1. KScIn2Br6 [#148]: r2SCAN+rVV10 distance to the convex hull 30 meV/atom, cohesive energy 3.39 eV per atom, volumetric mass density 3.86 g/cm³
2. caesium nitrate [#144]: r2SCAN meta-GGA theoretical E_g (direct) 4.00 eV
3. LiSrGaP2 [#12]: r2SCAN meta-GGA theoretical electronic band gap 1.09 eV
4. UNiGe [#62]: r2SCAN meta-GGA number of electrons in occupied 6d states per U atom 2.8, U 6d-band center vs. E_F (occupied states) -3.15 eV, number of electrons in occupied 5f states per U atom 2.9, U 5f-band center vs. E_F (occupied states) -0.88 eV, number of electrons in occupied 3d states per Ni atom 8.8, Ni 3d-band center vs. E_F (occupied states) -2.26 eV